1. a-Ga-Zn-O (cation ratio Ga:Zn = 2:1), Ga atom (bonded to 4 O; 3.72 Å from the defect) at an O vacancy holding one H (charge +1; as H on metal; the missing O was bonded to 2 Ga and 1 Zn; nearest metals Ga at 1.8 Å, Zn at 2.2 Å, Ga at 2.8 Å, Ga at 3.1 Å and Ga at 3.3 Å): r2SCAN (remark: such values missed their lab check; a learned potential made the glass; the sign means little, as η is near 1) quadrupole coupling C_Q of ⁷¹Ga 21.1 MHz, field-gradient asymmetry η 0.95
2. a-InGaZnO4 obtained at a quenching rate of 270 K ps⁻¹, Ga atom (bonded to 4 O at 1.83 to 1.87 Å), quenched structure 3, no defects: LAK on r²SCAN geometries (remark: such values missed their lab check; a learned potential made the glass; the sign means little, as η is near 1) quadrupole coupling C_Q of ⁷¹Ga -15.3 MHz
3. amorphous Ga2O3, Ga atom (bonded to 5 O; 3.76 Å from the defect) at an O vacancy holding one H (charge -1; as H on metal; the missing O was bonded to 3 Ga; nearest metals Ga at 1.7 Å, Ga at 1.9 Å, Ga at 2.3 Å, Ga at 3.4 Å and Ga at 3.6 Å): LAK on r²SCAN geometries (remark: such values missed their lab check; a learned potential made the glass; metals trap two of the electrons, and in HSE06 such forms are almost never as stable as charge +1) quadrupole coupling C_Q of ⁷¹Ga 20.1 MHz
4. a-In–Ga–Zn–O with cation ratio In:Ga:Zn = 1:3:2, Ga atom (bonded to 5 O; to 4 O without the defect; 3.58 Å from the defect) at an O vacancy (charge +2; the missing O was bonded to 2 In, 1 Ga and 1 Zn; nearest metals Ga at 2.1 Å, In at 2.3 Å, Zn at 2.5 Å, In at 2.7 Å and Ga at 3.6 Å): LAK on r²SCAN geometries (remark: such values missed their lab check; a learned potential made the glass; includes a lasting rearrangement of the glass) quadrupole coupling C_Q of ⁷¹Ga -18.8 MHz
5. a-In–Ga–Zn–O with cation ratio In:Ga:Zn = 2:2:1, Ga atom (bonded to 4 O; 3.91 Å from the defect) at interstitial H (charge -1; as H on metal; nearest metals In at 1.9 Å, In at 2.0 Å, Ga at 2.8 Å, Ga at 3.0 Å and In at 3.3 Å): LAK on r²SCAN geometries (remark: such values missed their lab check; a learned potential made the glass; usually not the lowest form at this charge) quadrupole coupling C_Q of ⁷¹Ga 30.4 MHz
6. a-In-Ga-O (cation ratio In:Ga = 1:1), Ga atom (with a share of the trapped electrons; neighbours O at 1.84 and 1.86 Å; nearest metal In at 2.76 Å; 2.09 Å from the defect) at an O vacancy holding one H (charge -1; as H on metal; the missing O was bonded to 1 In and 2 Ga; nearest metals Ga at 1.9 Å, Ga at 2.1 Å, In at 2.2 Å, In at 3.5 Å and Ga at 3.7 Å): LAK on r²SCAN geometries (remark: such values missed their lab check; a learned potential made the glass; metals trap two of the electrons, and in HSE06 such forms are almost never as stable as charge +1) quadrupole coupling C_Q of ⁷¹Ga 54.0 MHz, field-gradient asymmetry η 0.35
7. a-In–Ga–Zn–O with cation ratio In:Ga:Zn = 1:2:1, Ga atom (bonded to 5 O at 1.87 to 2.17 Å), quenched structure 1, no defects: r²SCAN with semicore states (remark: such values missed their lab check; a learned potential made the glass) quadrupole coupling C_Q of ⁷¹Ga 6.9 MHz
8. a-Ga-Zn-O (cation ratio Ga:Zn = 5:1), Ga atom (bonded to 4 O; 3.74 Å from the defect) at an O vacancy (charge 0; the missing O was bonded to 3 Ga; nearest metals Ga at 1.5 Å, Ga at 1.6 Å, Ga at 2.2 Å, Ga at 3.4 Å and Ga at 3.7 Å): r2SCAN (remark: such values missed their lab check; a learned potential made the glass; the sign means little, as η is near 1) quadrupole coupling C_Q of ⁷¹Ga 23.2 MHz, field-gradient asymmetry η 1